{"compound": "α-quartz SiO2(0001) with 9.7 geminal silanols per nm²", "system": "reaction O-H* + HfCl4 → O-HfCl3* + HCl (first ligand exchange), 1.44 nm² simulation cell", "method": "transition-state theory on r2SCAN+rVV10", "remark": "this method missed its lab check on barriers; a higher saddle may lie on the way; the products lie above the transition state", "lg(r/s⁻¹) per free surface site, gas → TS, 1 Torr, 300 °C": 4.4, "lg(r/s⁻¹) per free surface site, gas → TS, 1 Torr, 400 °C": 3.8, "log10[k(100 °C)/s⁻¹], starting from the adsorbed state": 3.9, "log10[k(200 °C)/s⁻¹], starting from the adsorbed state": 5.7, "log10[k(300 °C)/s⁻¹], starting from the adsorbed state": 6.9, "log10[k(400 °C)/s⁻¹], starting from the adsorbed state": 7.7}
{"compound": "H-Si(100) surface (2×1, 1 H on each dimer atom)", "system": "etch step (*Si)2(*SiH)Si(OH) + HF(g) → (*Si)(*SiH)SiF(OH) + *SiH (HF breaking the Si-Si back bond), lateral cell size: 1.18 nm²", "method": "transition-state theory on HSE06-D3(BJ)//r2SCAN+rVV10 with a ωB97M-V cluster correction", "remark": "r2SCAN+rVV10 missed its lab check on barriers; a lower path may exist", "common logarithm of the rate in s⁻¹ per empty site for crossing the barrier from the gas at 1 Torr and 25 °C": -21.1, "common logarithm of the rate in s⁻¹ per empty site for crossing the barrier from the gas at 1 Torr and 250 °C": -11.0, "common logarithm of the rate in s⁻¹ per empty site for crossing the barrier from the gas at 1 Torr and 600 °C": -5.5, "log base 10 of the per-second reaction rate constant of the adsorbed species at 25 °C": -18.8, "log base 10 of the per-second reaction rate constant of the adsorbed species at 250 °C": -5.5, "log base 10 of the per-second reaction rate constant of the adsorbed species at 600 °C": 1.6}
{"compound": "clean silicon (001) surface with a 2×1 reconstruction", "system": "reaction SiH4(g) → SiH3* + H* (dissociative adsorption; SiH3 goes to the Ge atom and H to the Si atom) at neighbouring atoms of two dimers in one row (bare Si and bare Ge), 2.36 nm² simulation cell", "method": "transition-state theory on HSE06-D3(BJ)//r2SCAN+rVV10", "remark": "r2SCAN+rVV10 missed its lab check on barriers; a state with two lone dangling bonds may have a lower, spin-polarized form", "lg(r/s⁻¹) per free surface site, gas → TS, 1 Torr, 400 °C": 2.0, "lg(r/s⁻¹) per free surface site, gas → TS, 1 Torr, 600 °C": 2.3, "lg(r/s⁻¹) per free surface site, gas → TS, 1 Torr, 800 °C": 2.5, "lg(r/s⁻¹) per free surface site, gas → TS, 1 Torr, 1000 °C": 2.7, "log10[k(400 °C)/s⁻¹], starting from the adsorbed state": 7.9, "log10[k(600 °C)/s⁻¹], starting from the adsorbed state": 8.9}